Simulation summary

Crystal & Space group & Method & Result \\
\hline
C10H12CoNO7P & P-1 & r²SCAN+rVV10 & field gradient Vzz (N) -7.09 ×10²¹ V/m²; field gradient's asymmetry (N) 0.16; quadrupole coupling size (N) 3.50 MHz; highest NQR line (N) 2.77 MHz; field gradient Vzz (Co) 9.79 ×10²¹ V/m²; field gradient's asymmetry (Co) 0.61 \\
Ti$_{6}$AgS$_{12}$ & C2/m & DFT-r2SCAN & field gradient Vzz (Ag) -1.67 ×10²¹ V/m²; field gradient's asymmetry (Ag) 0.27 \\